Within DFT (r2SCAN), an O atom (bonded to 3 In and 2 Zn; 3.97 Å from the defect) at two interstitial H from a split H2 (charge 0; as one H on metal and a hydroxyl; the metals nearest to either H are In at 1.8 Å, Zn at 2.3 Å, In at 2.6 Å, In at 2.8 Å and In at 3.2 Å) in amorphous In-Zn mixed oxide with a molar In-to-Zn ratio of 5:1 (remark: not checked against measurements; a learned potential made the glass; with the core hole its sign may differ) is found to have an initial-state O 1s binding-energy shift (relative to its element's mean in the defect-free film) of 0.12 eV and an initial-state O 1s binding-energy shift (relative to the same atom without the defect) of 0.00 eV.

An O atom (bonded to 2 Ga and 1 Zn; 3.53 Å from the defect) at interstitial H (charge +1; as a hydroxyl; nearest metals Zn at 2.3 Å, Ga at 2.4 Å, Zn at 2.5 Å, Ga at 2.7 Å and Ga at 3.2 Å) in amorphous Ga-Zn oxide (Ga:Zn = 2:1) was studied in DFT (r2SCAN) (remark: not checked against measurements; a learned potential made the glass; includes a lasting rearrangement of the glass; without the cell's charged background, about 0.2 eV higher per unit of positive charge; with the core hole its sign may differ), where its initial-state O 1s binding-energy shift (relative to its element's mean in the defect-free film) equals 0.04 eV and its initial-state O 1s binding-energy shift (relative to the same atom without the defect) equals 0.01 eV.

An O atom (bonded to 4 In; 3.15 Å from the defect) at interstitial H (charge -1; as a hydroxyl; nearest metals Ga at 2.3 Å, In at 2.4 Å, In at 2.5 Å, In at 2.7 Å and In at 2.8 Å) in amorphous In-Ga mixed oxide with a molar In-to-Ga ratio of 2:1 was studied in DFT (r2SCAN) (remark: not checked against measurements; a learned potential made the glass; it may ionize in a larger cell; metals trap two of the electrons, and in HSE06 such forms are almost never as stable as charge +1; without the cell's charged background, about 0.2 eV higher per unit of positive charge; with the core hole its sign may differ), where its initial-state O 1s binding-energy shift (relative to its element's mean in the defect-free film) equals -0.22 eV and its initial-state O 1s binding-energy shift (relative to the same atom without the defect) equals -0.12 eV.

Within DFT (r2SCAN), an O atom (bonded to 2 In and 1 Zn; to 1 In, 1 Ga and 1 Zn without the defect; 2.05 Å from the defect) at an O vacancy with one H 3.2 Å away (charge -1; as H on metal; the missing O was bonded to 1 In, 1 Ga and 1 Zn; the metals nearest to the vacant site are In at 1.7 Å, In at 2.0 Å, In at 2.3 Å, Zn at 2.3 Å and Zn at 3.7 Å) in amorphous oxide with a metal composition of In:Ga:Zn = 5:1:6 (remark: not checked against measurements; a learned potential made the glass; the structure isn't a minimum in HSE06; metals trap two of the electrons, and in HSE06 such forms are almost never as stable as charge +1; without the cell's charged background, about 0.2 eV higher per unit of positive charge; with the core hole its sign may differ) is found to have an initial-state O 1s binding-energy shift (relative to its element's mean in the defect-free film) of 0.01 eV and an initial-state O 1s binding-energy shift (relative to the same atom without the defect) of 0.28 eV.

Within DFT (r2SCAN), an O atom (of a hydroxyl; neighbours Ga at 1.91 Å (which has 4 O), Zn at 1.98 Å (4 O), Zn at 2.24 Å (5 O); H at 1.005 Å; 1.01 Å from the defect) at an O vacancy holding two H (charge +2; as one H on metal and a hydroxyl; the missing O was bonded to 3 Ga; nearest metals Ga at 1.8 Å, Ga at 1.8 Å, Ga at 2.5 Å, Ga at 3.3 Å and Ga at 3.4 Å) in amorphous Ga-Zn mixed oxide with a molar Ga-to-Zn ratio of 5:1 (remark: not checked against measurements; a learned potential made the glass; without the cell's charged background, about 0.2 eV higher per unit of positive charge; with the core hole its sign may differ) is found to have an initial-state O 1s binding-energy shift (relative to its element's mean in the defect-free film) of 0.85 eV and an initial-state O 1s binding-energy shift (relative to the same atom without the defect) of 1.75 eV.

Within DFT (r2SCAN), an O atom (bonded to 1 Ga and 3 Zn; 3.43 Å from the defect) at interstitial H (charge -1; as a hydroxyl; nearest metals Zn at 2.2 Å, Zn at 2.4 Å, Zn at 2.4 Å, Zn at 2.4 Å and Zn at 2.8 Å) in amorphous Ga-Zn oxide (Ga:Zn = 1:5) (remark: not checked against measurements; a learned potential made the glass; it may ionize in a larger cell; metals trap two of the electrons, and in HSE06 such forms are almost never as stable as charge +1; includes a lasting rearrangement of the glass; without the cell's charged background, about 0.2 eV higher per unit of positive charge; with the core hole its sign may differ) is found to have an initial-state O 1s binding-energy shift (relative to its element's mean in the defect-free film) of 0.50 eV and an initial-state O 1s binding-energy shift (relative to the same atom without the defect) of 0.10 eV.

Within DFT (r2SCAN), an O atom (bonded to 3 Ga; to 4 Ga without the defect; 2.87 Å from the defect) at an O vacancy with one H 2.9 Å away (charge -1; as H on metal; the missing O was bonded to 3 Ga; the metals nearest to the vacant site are Ga at 1.3 Å, Ga at 1.6 Å, Ga at 2.6 Å, Ga at 3.5 Å and Ga at 3.5 Å) in Ga2O3 with an amorphous structure (remark: not checked against measurements; a learned potential made the glass; metals trap two of the electrons; without the cell's charged background, about 0.2 eV higher per unit of positive charge; with the core hole its sign may differ) is found to have an initial-state O 1s binding-energy shift (relative to its element's mean in the defect-free film) of -0.17 eV and an initial-state O 1s binding-energy shift (relative to the same atom without the defect) of -0.71 eV.

An O atom (bonded to 2 In and 1 Zn; 2.53 Å from the defect) at interstitial H (charge +1; as a hydroxyl; nearest metals Zn at 2.4 Å, Ga at 2.4 Å, In at 2.6 Å, In at 2.6 Å and In at 2.7 Å) in amorphous oxide with a metal composition of In:Ga:Zn = 1:2:1 was studied in DFT (r2SCAN) (remark: not checked against measurements; a learned potential made the glass; without the cell's charged background, about 0.2 eV higher per unit of positive charge; with the core hole its sign may differ), where its initial-state O 1s binding-energy shift (relative to its element's mean in the defect-free film) equals -0.52 eV and its initial-state O 1s binding-energy shift (relative to the same atom without the defect) equals 0.13 eV.